Computed values

Crystal  System  Method  Remark  ¹⁷O QCC (C_Q) [MHz]  EFG asymmetry parameter η
amorphous form of InGaZnO4  O atom (of a hydroxyl; neighbours Ga at 1.87 Å (which has 5 O), In at 2.09 Å (6 O); H at 0.995 Å; 1.0 Å from the defect) at an O vacancy holding two H (charge +2; as one H on metal and a hydroxyl; the missing O was bonded to 2 In, 1 Ga and 1 Zn; nearest metals In at 2.0 Å, Zn at 2.1 Å, Ga at 2.3 Å, In at 2.8 Å and Zn at 3.2 Å)  LAK on r2SCAN geometries  such values missed their lab check; a learned potential made the glass  5.91  0.76